Task: estimate the a collision-limit estimate on r2SCAN-D4//PBE0-D3(BJ) result for the gas-phase reaction Si(NMe2)3 → Si(NMe2)2 + NMe2 (remark: not checked against measurements).
Answer: common logarithm of an upper bound on the high-pressure-limit rate constant in s⁻¹ at 200 °C -3.1, common logarithm of an upper bound on the high-pressure-limit rate constant in s⁻¹ at 300 °C 0.7 and common logarithm of an upper bound on the high-pressure-limit rate constant in s⁻¹ at 400 °C 3.4

Q: What does a collision-limit estimate on CCSD(T)//PBE0-D3(BJ) give for the gas-phase reaction Ti(NHMe)(OMe)3 → Ti(OMe)3 + NHMe (remark: not checked against measurements)?
A: The common logarithm of an upper bound on the high-pressure-limit rate constant in s⁻¹ at 200 °C is -14.7, the common logarithm of an upper bound on the high-pressure-limit rate constant in s⁻¹ at 300 °C is -8.5 and the common logarithm of an upper bound on the high-pressure-limit rate constant in s⁻¹ at 400 °C is -4.2.

Task: estimate the a collision-limit estimate on PBE0-D3(BJ) result for the gas-phase reaction SiEt2 → SiEt + Et (remark: not checked against measurements).
Answer: common logarithm of an upper bound on the high-pressure-limit rate constant in s⁻¹ at 200 °C -11.4, common logarithm of an upper bound on the high-pressure-limit rate constant in s⁻¹ at 300 °C -6.0 and common logarithm of an upper bound on the high-pressure-limit rate constant in s⁻¹ at 400 °C -2.2

Q: What does a collision-limit estimate on ωB97M(2)//PBE0-D3(BJ) give for the gas-phase reaction GaH2(iBu) → GaH2 + iBu (remark: not checked against measurements)?
A: The common logarithm of an upper bound on the high-pressure-limit rate constant in s⁻¹ at 200 °C is -14.9, the common logarithm of an upper bound on the high-pressure-limit rate constant in s⁻¹ at 300 °C is -9.0 and the common logarithm of an upper bound on the high-pressure-limit rate constant in s⁻¹ at 400 °C is -4.9.